DFT results

- Cs2SnBrI3 (space group Immm): r2SCAN cell length a 5.851 Å, lattice constant b 6.187 Å, lattice parameter c 19.39 Å
- ordered ScSe0.5S0.5 (space group P63/mmc), Br atom occupying a Se lattice site, 1 in 8: r2SCAN cell length a 3.729 Å, lattice parameter c 12.63 Å, ⟨d_NN⟩ (dopant site, 6-fold coordination) 2.910 Å, per-atom volume change ΔV/V_0 0.554 %
- Pt5CrP (space group P4/mmm), Co atom occupying a Cr lattice site, 1 in 4: r2SCAN cell length a 3.900 Å, lattice parameter c 6.919 Å, ⟨d_NN⟩ (dopant site, 12-fold coordination) 2.785 Å, per-atom volume change ΔV/V_0 -0.299 %
- galena (lead sulphide) (space group Fm-3m): r2SCAN cell length a 5.974 Å; vs measured: a = 5.935 Å